First-principles data

When an ordered Hf0.8Ti0.2N(100) slab (I4/m) (3.5 Å slab) is calculated with DFT (r2SCAN), the γ_surf is 2.04 J/m2.
We ran DFT (PBEsol) on the neutral point defect V_{N} (site 3 of 5) in Ta3W2N5 (Amm2) (50-atom supercell, referenced to the pure elements) and found that its defect formation enthalpy ΔHf is 2.86 eV.
When the neutral point defect C_{i} in Ba2LaTi2O7 (I4/mmm) (24-atom supercell, referenced to the pure elements) is calculated with MACE-MPA-0 (machine-learned potential), the defect formation enthalpy ΔHf is 3.59 eV.
We ran PBEsol+DMFT on a D019 Ni3In(0001) slab (4.2 Å slab) and found that its highest long-lived on-site d-electron moment in the paramagnetic (PM) phase is 0.352 μB, its largest instantaneous d-shell magnetic moment is 1.019 μB and its quasiparticle mass renormalization is 2.562.
We ran DFT (PBEsol) on a Sc2SiS(11-20) slab (R-3m) (5.5 Å slab) and found that its calculated bandgap energy is 0.00 eV.
When InAl4Sb5 (I-4m2) is calculated with WC (remark: doubtful), the CBM effective mass is 0.09 m0.
We ran hybrid DFT (HSE06) on a CaIrO3-type NaCoF3(110) slab (8.5 Å slab) and found that its γ_surf is 0.62 J/m2.
When a K2NiO2(110) slab (I4/mmm) (11.1 Å slab) is calculated with r2SCAN+rVV10, the ionization potential is 4.26 eV.
When H substituting for O (site 1 of 2) in SiO2 (P6322) (1 in 24) is calculated with DD-r2SCANH, the calculated gap between the highest occupied and lowest unoccupied levels is 5.241 eV, the total spin magnetic moment of the cell is 1 μB and the largest atomic spin magnetic moment is 0.224 μB.
When the neutral point defect V_{Ni} in YbNi4Au (F-43m) (24-atom simulation cell) is calculated with DFT (r2SCAN) (remark: doubtful; 4f moments left out), the total spin magnetic moment of the cell is 7.803 μB.
We ran hybrid DFT (HSE06) on a SnGeSiO6(11-20) slab (P312) (9.6 Å slab) and found that its γ_surf is 1.51 J/m2.
We ran r2SCAN+SOC on ScAuIn (P63/mmc) (remark: doubtful: it includes the strain energy of another functional's geometry) and found that its ΔHf is -0.72 eV/atom.
We ran DFT (PBEsol) on CoFe (P4mm) and found that its electronic DOS in a window of about ±0.4 eV centered on the Fermi energy is 0.835 states/eV per atom, its spin polarization around the Fermi energy is -55.42 % and its largest atomic spin magnetic moment is 2.768 μB. In experiments on Fe0.5Co0.5 (alloy), the ordered moment is 2.9 μB (for Fe, neutron diffraction).
When a Hf4NO(110) slab (P21/c) (9.3 Å slab) is calculated with DFT (r2SCAN), the electronic DOS in a window of about ±0.2 eV centered on the Fermi energy is 0.650 states/eV per atom.
When the (110) surface of TaOsSb (F-43m) (13.1 Å film) is calculated with HSEsol, the ionization potential is 4.46 eV.
We ran mBEEF on a D022 WNi3(100) slab (8.9 Å slab) and found that its electronic DOS in a window of about ±0.2 eV centered on the Fermi energy is 0.813 states/eV per atom.
We ran rev-vdW-DF2 on CuAgAu2O4 (P21/m) and found that its ΔHf is -0.22 eV/atom.
We ran DFT (r2SCAN) on the (10-10) surface of Y6GaSb2 (P-62m) (21.2 Å film) and found that its γ_surf is 0.87 J/m2.
We ran HSEsol on W substituting for Ca in SrCaGaSi (Amm2) (1 in 7) and found that its electronic DOS in a window of about ±0.4 eV centered on the Fermi energy is 0.364 states/eV per atom.
When the neutral point defect Cu_{La} in LaCu2GeSi (I4mm) (25-atom simulation cell) is calculated with DFT (r2SCAN), the mean outward relaxation of the nearest neighbours around the defect is -0.004 Å and the greatest distance moved by any host atom is 0.064 Å.
When Cs2CuMnCl6 (I4/mmm) is calculated with SevenNet-0 (machine-learned potential), the arithmetic mean of the Voigt and Reuss shear moduli is 8.83 GPa, the Hill Young's modulus EH is 22.31 GPa, the C11 is 24.05 GPa, the C12 is 10.83 GPa, the C13 is 8.21 GPa and the C33 is 41.38 GPa.
When the (110) surface of CaMoO4 (I41/amd) (7.8 Å film) is calculated with DFT (r2SCAN), the ionization potential is 7.94 eV.
We ran DFT (LDA) on a Cd2ZnS2Te(010) slab (Cm) (6.2 Å slab) and found that its ionization potential is 5.76 eV.
We ran DFT (PBEsol) on the (11-20) surface of Ti4AlSiC2 (P-6m2) (6.1 Å film) and found that its electronic DOS in a window of about ±0.2 eV centered on the Fermi energy is 0.692 states/eV per atom.